Task: estimate the r²SCAN, of the electrons alone, at long wavelengths result for ScAsO₃ (space group R3m).
Answer: birefringence Δn 0.126 and refractive index 1.936

Q: What does HSEsol, of the electrons alone, at long wavelengths give for wurtzite-derived Zn₂PN₃?
A: The birefringence Δn is 0.013 and the refractive index is 2.183.

Q: What does HSE06, on the structure from r²SCAN+U, of the electrons alone, at long wavelengths give for Zn₃MnFe₈O₁₆ (space group P4̄m2)?
A: The birefringence Δn is 0.012 and the refractive index is 2.213.

Task: estimate the HSEsol, of the electrons alone, at long wavelengths result for ZnBeTe₂ (space group I4̄2d).
Answer: birefringence Δn 0.027 and refractive index 2.686